Calculated properties

* near-interface O vacancy in a-Al$_2$O$_3$/β-Ga$_2$O$_3$($\bar{2}$01), in the amorphous Al$_2$O$_3$, 1.1 Å away from interface 1: r2SCAN (remark: one site in one model; a metastable level in HSE06; a lower structure may be missing; the same calculation in HSE06 missed its lab check) (+2/+1) charge transition level above the VBM of β-Ga$_2$O$_3$ 2.87 eV